compound & symmetry & case & theory & calculated energy gap [eV] \\
\hline
O4 Sn3 Zn1 & Cm & - & HSE06@PBE & 2.1 \\
Al1 As6 B2 In3 & Cm & at 2.5 GPa & LDA & 0.0 \\
F2 H1 Li1 & R-3m & - & GW (G0W0@PBE) & 12.5 \\
Mo1 Ni1 Si4 Ti2 & Pm & - & PBEsol & 0.0 \\
ordered Ga0.125Al0.875N & P4/mmm & - & PBE & 2.8 \\
Cd1 O6 Si2 Sn1 & C2/c & -2.4% biaxial strain in the (001) plane & HSE06@PBE & 4.3 \\
Ta2Ti2CN & Pm & on the lattice of Hf2Ti2CN & MS2 & 0.0 \\
Ba3 Hf2 O9 Zr1 & P4/mmm & +1% biaxial strain in the (001) plane & HSE06@PBE & 5.1 \\
Hf2 Zr1 & P-3m1 & at 1 GPa & PBE & 0.0 \\
Al1 Ga1 In2 S6 & Cm & - & HSE06@PBE & 2.0 \\
Mo1 Se1 Te1 & - & 2D sheet, +2.4% biaxial strain in its plane & HSE06@PBE & 1.4 \\
Pb2ZrHfO6 & Pmm2 & - & optB88-vdW & 2.3 \\